Computed values

C6H3Cl3 (C2/c), -1.6% biaxial strain in the (001) plane by DSH => calculated lowest direct bandgap 6.652 eV
Sr12Si3GeO4 (Pm), uniaxially strained by +3% along [001] by CAM-B3LYP => calculated lowest direct bandgap 3.301 eV
Tl2PbZn2S4 (C2/m), keeping the Cs2PbZn2S4 lattice by PBEsol => calculated lowest direct bandgap 1.493 eV
La3AgO6 (P2/m) by GW (G0W0 from r2SCAN) => calculated lowest direct bandgap 2.827 eV
Sb2Te3 (P-3m1), +3% uniaxial strain along [1-100], other dimensions held by HSE06+D3 => calculated lowest direct bandgap 0.576 eV, energy relative to the unstrained structure 5.689 meV per atom, tension-positive uniaxial stress 1.835 GPa
NaGaSTe (Ima2), at 4.5 GPa by HISS+SOC => calculated lowest direct bandgap 2.347 eV, mh* (harmonic average over directions) 0.606 m_0
C4H4N8O2 (P21/c), uniaxially strained by +2.4% along [001] by HSE06+D3 => calculated lowest direct bandgap 3.626 eV, mh* (harmonic average over directions) 4.027 m_0, energy relative to the unstrained structure -0.048 meV per atom, tension-positive uniaxial stress 0.063 GPa
2H delafossite CuAlO2, uniaxially strained by +2.4% along [11-20] by HSE06 => calculated lowest direct bandgap 3.979 eV, energy relative to the unstrained structure 4.655 meV per atom, tension-positive uniaxial stress 6.236 GPa
Na2AgTlF6 (R3), -1% biaxial strain in the (11-20) plane by PBEsol => calculated lowest direct bandgap 0.763 eV
Zn2Si2P3As (C2) by r2SCAN+D3(BJ)+SOC => calculated lowest direct bandgap 1.497 eV
ZnSe (P63mc), under uniaxial strain of -2.4% in the [11-20] direction, other dimensions fixed by LDA => calculated lowest direct bandgap 1.175 eV [lab value: unstrained ZnSe (zincblende, F-43m): band gap 2.82 eV (direct)]
Ga8As7Sb (I-42m) by HSE06 => calculated lowest direct bandgap 1.143 eV
RbCN5O2 (Cc) by evGW0@PBEsol => calculated lowest direct bandgap 6.845 eV
NS2 (P-1), 4.5 GPa by TASK => calculated lowest direct bandgap 1.684 eV
LaYTa2O8 (I-4) by PBE0 => calculated lowest direct bandgap 7.021 eV
CH4N2S (Pmc21) by evGW0@r2SCAN => calculated lowest direct bandgap 6.349 eV
tetragonal CHN by M05-2X => calculated lowest direct bandgap 12.00 eV
C5H6N2O4 (P-1) by LC-ωPBE => calculated lowest direct bandgap 10.87 eV
Be4ZnS5 (I-4m2) by mBEEF => calculated lowest direct bandgap 3.799 eV
InO (Immm) by HSE06 => calculated lowest direct bandgap 1.609 eV, Hill shear modulus 28.79 GPa, polycrystalline Young's modulus (Hill) 78.75 GPa, polycrystalline Poisson's ratio ν (Hill average) 0.367, longitudinal sound velocity vl (polycrystalline) 4.800 km/s, transverse elastic wave velocity in the polycrystal 2.197 km/s
Sr2HfPtO6 (C2/m), at 10 GPa by PBEsol => calculated lowest direct bandgap 1.981 eV
Ba2CaAs2 (Ibam) by PBEsol => calculated lowest direct bandgap 0.426 eV
SnCl3Br (Pmn21), 2 GPa by HSE06+D3 => calculated lowest direct bandgap 4.221 eV, mh* (harmonic average over directions) 1.625 m_0
Ca5MgTe5S (Cm), (100) in-plane biaxial strain of -1.5% by HSE06 => calculated lowest direct bandgap 2.900 eV, mh* (harmonic average over directions) 0.390 m_0, energy relative to the unstrained structure 3.467 meV per atom, mean in-plane stress (negative in compression) -1.218 GPa
Ga2PAs (Cm), +2% biaxial strain in the (010) plane by HSE06 => calculated lowest direct bandgap 1.619 eV [lab value: GaP0.5As0.5 (alloy, F-43m): smallest direct gap 2.04 eV (polycrystal, 1e+17 carriers per cm³, 300 K, electroreflectance)]
Y2S3 (Ia-3) by HSE06 => calculated lowest direct bandgap 3.182 eV [lab value: Y2S3 (monoclinic, P21/m): band gap 2.58 eV]
Pb3HfTi2O9 (Pm) by revTPSS => calculated lowest direct bandgap 2.270 eV
Hg2NBr (P63/mmc) by DSH+SOC => calculated lowest direct bandgap 2.958 eV
InBPSb (P3m1) by HSE06 => calculated lowest direct bandgap 1.179 eV, mh* (harmonic average over directions) 0.215 m_0
In5Ga3Se7S (P3m1) by rev-vdW-DF2 => calculated lowest direct bandgap 0.319 eV
SrCu2O2 (I41/amd) by HSE06 => calculated lowest direct bandgap 3.259 eV [lab value: band gap 3.3 eV (tetragonal, direct)]
C6H6ClNO (P21) by rVV10 => calculated lowest direct bandgap 3.515 eV